Calculated properties

low-density amorphous InGaZnO4 (5.53 g/cm³), O atom (bonded to 2 In, 1 Ga and 1 Zn at 1.89 to 2.23 Å), defect-free, quenched sample 2 / r2SCAN with semicore states (remark: such values missed their lab check; a learned potential made the glass; the sign means little, as η is near 1) / nuclear quadrupole coupling constant C_Q of ¹⁷O: 2.29 MHz